DFT results

SevenNet-l3i5 (machine-learned potential) gives Co<sub>6</sub>FeNi<sub>2</sub> (Immm, orthorhombic) a formation energy of 0.0 eV/atom. r²SCAN predicts that Al<sub>2</sub>As<sub>2</sub>Ga<sub>3</sub>Sb<sub>3</sub> (I-4m2, tetragonal) has a theoretical widest gap near the Fermi level of 0.557 eV and a theoretical gap between filled and empty levels of 0.557 eV. r²SCAN predicts that HfMoS<sub>2</sub>SeTe (Imm2, orthorhombic) has a mean distance from Mo to its 6 nearest neighbours of 2.572 Å. HSE06 predicts that the Al<sub>3</sub>PdRh<sub>2</sub>Zr<sub>3</sub> (10-10) surface (P-62m, hexagonal) (18.5 Å thick layer) has a theoretical band gap of 0.0 eV. GGA-PBEsol gives the GeK<sub>2</sub>MgS<sub>4</sub> (100) surface (C2, monoclinic) (3.5 Å thick layer) a surface energy of 0.3 J/m2. GGA-PBEsol predicts that AlAsGaSb (Cmmm, orthorhombic) has a formation energy of -0.2 eV/atom. HSE06 gives the Cd<sub>3</sub>S<sub>2</sub>Te (100) surface (Imm2, orthorhombic) (8.5 Å thick layer) a theoretical band gap of 2.5 eV. HSE06 gives the CoFeNi<sub>2</sub>Pt<sub>4</sub> (100) surface (I4/mmm, tetragonal) (7.6 Å thick layer) (remark: doubtful) a work function of 4.7 eV. r²SCAN gives Ag<sub>2</sub>Al<sub>6</sub>Co<sub>6</sub>Cu (Fmmm, orthorhombic) a density of states within about 0.4 eV of the Fermi level of 0.577 states/eV per atom, a spin polarisation near the Fermi level of -50.03 % and a largest spin moment on one atom of 1.477 μB. optB86b-vdW predicts that AlCa<sub>2</sub>O<sub>4</sub> (I4/mmm, tetragonal) has a density of states within about 0.4 eV of the Fermi level of 0.737 states/eV per atom. LDA (VWN) gives a Sn substitutional on In (site 1 of 4) in GaIn<sub>9</sub>Mg<sub>2</sub> (P4/mmm, tetragonal) (x_Sn = 11.1%) a density of states within about 0.4 eV of the Fermi level of 0.507 states/eV per atom. GGA-PBEsol gives B<sub>2</sub>PSb (R3m, rhombohedral) a formation energy of 0.1 eV/atom.